Simulation summary

| compound | functional | result |
|---|---|---|
| Me2BCl at 300 °C | PBE-D3 | reaction energy on the oxide surface -0.37 eV; log₁₀(selectivity for oxide) -2.43; log₁₀ of the exposure P·t required to coat the hole, in Pa·s 1.64 |
| BEtCl2, 150 °C | PBE-D3 | reaction energy on the oxide surface -0.50 eV; log₁₀(selectivity for oxide) -2.80; log₁₀ of the exposure P·t required to coat the hole, in Pa·s 1.52; log₁₀ of the coated fraction of the slower-reacting surface -1.95 |
| dimethoxydimethylgermane at 450 °C | B3LYP-D3(BJ) | reaction energy on the oxide surface -0.27 eV |
| SiMe2(NMe2)2, 280 °C | B3LYP-D3(BJ) | reaction energy on the oxide surface -0.85 eV |